Simulation summary

BaSc$_{2}$S$_{4}$ (Pnma)
functional: r2SCAN meta-GGA
vibrational Helmholtz free energy at 50 K: 37 meV/atom
vibrational Helmholtz free energy at 100 K: 35 meV/atom
vibrational Helmholtz free energy at 200 K: 20 meV/atom
vibrational Helmholtz free energy at 298 K: -6 meV/atom
vibrational Helmholtz free energy at 600 K: -125 meV/atom
vibrational Helmholtz free energy at 1000 K: -343 meV/atom

Ga$_{5}$As$_{3}$S$_{3}$ (Pmm2)
functional: r2SCAN meta-GGA
mean polar LO phonon energy: 33 meV

BaCaMnTe$_{3}$ (Pnma)
functional: r²SCAN+rVV10
Ba root mean square displacement (1D RMSD) at 0 K: 0.042 Å
Ca root mean square displacement (1D RMSD) at 0 K: 0.063 Å
Mn root mean square displacement (1D RMSD) at 0 K: 0.050 Å
Te root mean square displacement (1D RMSD) at 0 K: 0.043 Å

Na6PbO5 (I4mm), at 300 K
functional: r2SCAN meta-GGA
lattice thermal conductivity along the a axis within a single 100 nm grain: 2.3 W/m·K
intragrain lattice thermal conductivity along b for a grain size of 100 nm: 2.3 W/m·K
single-grain lattice thermal conductivity κ$_{l}$ (c axis, 100 nm grain): 2.2 W/m·K

MoO(PO$_{4}$) (Cc), at a temperature of 600 K
functional: r²SCAN+U
frequency at 50% cumulative lattice thermal conductivity for 100 nm grains: 72 cm⁻¹
frequency at 90% cumulative lattice thermal conductivity for 100 nm grains: 354 cm⁻¹

magnesium iron hydride (Fm$\bar{3}$m), at a temperature of 300 K
functional: r2SCAN meta-GGA
third- to second-order force ratio F$_{3}$/F$_{2}$ in percent at classical thermal displacements: 18
percentage of the inverse lifetime of heat-carrying phonons due to four-phonon collisions: 16
100 × κ$_{C}$/(κ$_{P}$ + κ$_{C}$): 7

α-NaCuPO$_{4}$
functional: r²SCAN and HSE06
highest infrared-active longitudinal optical mode frequency: 1146 cm⁻¹

BiSbTe$_{3}$ (P2/m)
functional: r²SCAN + SOC
remark: The undoped crystal's own electrons and holes change the coefficient by 10 μV/K or more up to 10¹⁹ per cm³ at 300 K, up to 10²⁰ at 600 K and up to 10²⁰ at 900 K, and the second set's often at heavier doping and lower temperature too. Those values hang on the gap, and on giving electrons and holes the same relaxation time. r2SCAN usually makes a gap too narrow. HSE06 gives these bands a gap of 0.12 eV
S (undoped, τ ∝ 1/DOS, 300 K): -80 uV/K
S (undoped, τ ∝ 1/DOS, 600 K): -94 uV/K
S (undoped, τ ∝ 1/DOS, 900 K): -89 uV/K

lithium zinc germanate (Pmn2$_{1}$), at a temperature of 600 K
functional: r2SCAN meta-GGA
median group velocity v$_{g}$ of the heat carriers in the most thermally resistive direction: 2.2 km s⁻¹
median τ of heat-carrying phonons along the direction of lowest κ: 12 ps

Ga7BN8 (Cm)
functional: r2SCAN meta-GGA
mean polar LO phonon energy: 91 meV

VMoF$_{6}$ (R$\bar{3}$)
functional: r²SCAN+U
V root mean square displacement (1D RMSD) at 0 K: 0.039 Å
Mo root mean square displacement (1D RMSD) at 0 K: 0.035 Å
F root mean square displacement (1D RMSD) at 0 K: 0.064 Å

δ′-dititanium nitride (I4$_{1}$/amd), at a temperature of 300 K
functional: r2SCAN meta-GGA
third- to second-order force ratio F$_{3}$/F$_{2}$ in percent at classical thermal displacements: 12
percentage of the inverse lifetime of heat-carrying phonons due to four-phonon collisions: 2
100 × κ$_{C}$/(κ$_{P}$ + κ$_{C}$): 1

wakefieldite (yttrium orthovanadate), p-type carriers
functional: PBEsol on HSE06 bands
remark: At their thermal speed the carriers would travel less than 0.5 nm between collisions, so transport in bands, which the calculation assumes, doesn't hold
charge-carrier drift mobility μ at a temperature of 300 K: 2.8 cm²/Vs
weighted carrier mobility at 300 K: 40 cm²/Vs
diffusion constant at 300 K: 0.072 cm²/s
carrier momentum relaxation time τ$_{m}$ at T = 300 K: 6.3 fs
acoustic phonon contribution to resistivity (to the nearest 5%): 5
transport effective mass at 300 K: 3.9 m₀

coesite (silica)
functional: r2SCAN meta-GGA
averaged Si self-IFC: 778 N/m
averaged O self-IFC: 417 N/m

La$_{2}$WN$_{4}$ (Fddd)
functional: r2SCAN meta-GGA
remark: without LO-TO splitting
highest Γ-point phonon frequency: 913 cm⁻¹

CaRu$_{2}$As$_{2}$ (I4/mmm), p-type carriers
functional: HSE06 + SOC
thermoelectric power at 900 K and a carrier density of 1e+18 cm⁻³: -2 uV/K
thermoelectric power at 900 K and a carrier density of 1e+19 cm⁻³: -2 uV/K
thermoelectric power at 900 K and a carrier density of 1e+20 cm⁻³: -2 uV/K
thermoelectric power at 900 K and a carrier density of 1e+21 cm⁻³: -2 uV/K

BaGaAlTe4 (P4/nbm), at 600 K
functional: r²SCAN+rVV10
median phonon mean free path for heat conduction: 20 nm
median group velocity of heat-carrying phonons: 1.6 km s⁻¹
median phonon lifetime (heat-carrying modes): 11 ps

CaHfWO$_{6}$ (P$\bar{3}$1c)
functional: r2SCAN meta-GGA
√⟨u_c²⟩ of Ca at 298 K: 0.079 Å
square root of the mean-square displacement (MSD) of Ca along an axis normal to c at 298 K: 0.094 Å
√⟨u_c²⟩ of Hf at 298 K: 0.107 Å
square root of the mean-square displacement (MSD) of Hf along an axis normal to c at 298 K: 0.070 Å
√⟨u_c²⟩ of W at 298 K: 0.086 Å
square root of the mean-square displacement (MSD) of W along an axis normal to c at 298 K: 0.066 Å

SmAlGe (I4$_{1}$md), electrons as charge carriers
functional: r²SCAN + SOC
remark: The undoped crystal's own electrons and holes change the coefficient by 10 μV/K or more up to 10²⁰ per cm³ at 300 K, up to 10²⁰ at 600 K and up to 10²¹ at 900 K, and the second set's often at heavier doping and lower temperature too. Those values, of which some even have their sign reversed, hang on the overlap, and on giving electrons and holes the same relaxation time. r2SCAN can close a real gap. In the DFT code and without spin-orbit coupling, HSE06 gives these bands no gap
thermoelectric power at 900 K and a carrier density of 1e+18 cm⁻³: 3 uV/K
thermoelectric power at 900 K and a carrier density of 1e+19 cm⁻³: 0 uV/K
thermoelectric power at 900 K and a carrier density of 1e+20 cm⁻³: -25 uV/K
thermoelectric power at 900 K and a carrier density of 1e+21 cm⁻³: -105 uV/K

MgHf$_{2}$O$_{5}$ (Cmcm), electrons as charge carriers
functional: r²SCAN + SOC
peak thermoelectric power factor per relaxation time at 300 K: 9.0 ×10¹⁰ W/(m K² s)
peak thermoelectric power factor per relaxation time at 600 K: 20 ×10¹⁰ W/(m K² s)
peak thermoelectric power factor per relaxation time at 900 K: 28 ×10¹⁰ W/(m K² s)

LiLa2NbO6 (P21/c)
functional: r2SCAN meta-GGA
Li root mean square displacement (1D RMSD) at 0 K: 0.094 Å
La root mean square displacement (1D RMSD) at 0 K: 0.036 Å
Nb root mean square displacement (1D RMSD) at 0 K: 0.033 Å
O root mean square displacement (1D RMSD) at 0 K: 0.059 Å

Na$_{5}$TlF$_{8}$ (I$\bar{4}$)
functional: r2SCAN meta-GGA
mean vibrational wavenumber of the Na sublattice: 194 cm⁻¹
mean vibrational wavenumber of the Tl sublattice: 118 cm⁻¹
mean vibrational wavenumber of the F sublattice: 253 cm⁻¹

spinel cobalt manganite
functional: r²SCAN+U
Co root mean square displacement (1D RMSD) at 298 K: 0.073 Å
Mn root mean square displacement (1D RMSD) at 298 K: 0.067 Å
O root mean square displacement (1D RMSD) at 298 K: 0.076 Å

Ni$_{2}$MnSnO$_{6}$ (R3)
functional: r²SCAN+U and HSE06
remark: signs depend on the cell's orientation
piezoelectric matrix element d$_{11}$ (strain-charge form): 1.6 pC/N
piezoelectric matrix element d$_{14}$ (strain-charge form): 1.3 pC/N
piezoelectric matrix element d$_{15}$ (strain-charge form): 2.7 pC/N
piezoelectric matrix element d$_{22}$ (strain-charge form): 0.6 pC/N
piezoelectric matrix element d$_{31}$ (strain-charge form): -0.1 pC/N
piezoelectric matrix element d$_{33}$ (strain-charge form): 0.4 pC/N